Computed values

compound & case & functional & remark & result \\
\hline
Σ99 (771)[1-10] symmetric tilt grain boundary in fcc Cu & pulled along its normal at 0 K with the lateral lattice held, 66-site bicrystal 2.5 Å across at its narrowest with boundaries 12 Å apart, 450 eV cutoff, strain counted from the clean bicrystal's length, tension positive & RPBE & a lower structure of the boundary exists & axial stress at an applied strain of 0% 0.2 GPa; axial stress at an applied strain of 3% 4.3 GPa; axial stress at an applied strain of 6% 7.1 GPa \\
Zr substituting for Ni at the Σ5 (310)[001] symmetric tilt grain boundary in CsCl-type NiAl & one Zr atom per 0.52 nm² of boundary, pulled along its normal at 0 K with the lateral lattice held, 112-site bicrystal 5.7 Å across at its narrowest with boundaries 13 Å apart, strain counted from the clean bicrystal's length, tension positive & r2SCAN & not fully relaxed & axial stress at an applied strain of 16.5% 12.3 GPa; axial stress at an applied strain of 18% 12.1 GPa; axial stress at an applied strain of 27% 12.6 GPa \\
perfect crystal of hcp Ru & pulled normal to (11-22) at 0 K with the lateral lattice held and no shear, in its smallest cell, which allows no slip, tension positive & RPBE & - & axial stress at an applied strain of 18% 42.4 GPa; axial stress at an applied strain of 19.5% 42.5 GPa; axial stress at an applied strain of 20.25% 42.4 GPa; axial stress at an applied strain of 21% 42.2 GPa; axial stress at an applied strain of 24% 41.1 GPa; axial stress at an applied strain of 27% 39.6 GPa \\